Within r2SCAN, LaAlPb2 [P-3m1, No. 164] (remark: doubtful: this method may have relaxed the cell to another structure than the given one) is found to have a density of states within about 0.4 eV of the Fermi energy of 0.520 states/eV per atom.
Gold at the niobium position in NbCo2 [Fd-3m, No. 227] (1 in 8) was studied in HISS (remark: doubtful: the cells may be in different spin or electronic states, so their differences needn't come from the stated change), where its density of states within about 0.4 eV of the Fermi energy equals 0.364 states/eV per atom and its total spin moment ms of the cell equals 34.53 μB.